{"formula": "Bi3InSe6", "sg": "Cmc21", "case": "(110) surface, 8.9 Å film", "xc": "DFT (r2SCAN)", "surface energy [J/m2]": 0.10}